Within r2SCAN+rVV10, As₃Ra in C2/m is found to have a volume-normalized absorption cross section of a small nanosphere in water (400–700 nm) of 7.5 μm²/μm³ and a volume-normalized absorption cross section of a small nanosphere in water (700–1350 nm) of 1.9 μm²/μm³.
Within DFT (r2SCAN), CaAgZnSn2 in I-4m2 is found to have a volume-normalized absorption cross section of a small nanosphere in water (400–700 nm) of 11 μm²/μm³ and a volume-normalized absorption cross section of a small nanosphere in water (700–1350 nm) of 7.6 μm²/μm³.